Computed values

We ran RPBE on r2SCAN geometries on dissolved Zn in Pd2Si (P-62m) (rich limits set by the pure elements or spontaneous vacancies, ignoring other compounds) (remark: the same calculation in r2SCAN missed its lab check) and found that its activation energy for Pd-vacancy-mediated diffusion at equilibrium under Pd-rich conditions, referenced to the most stable site is 4.63 eV and its Q (V_Pd mechanism, equilibrium, Si-rich, from the most stable site) is 1.37 eV.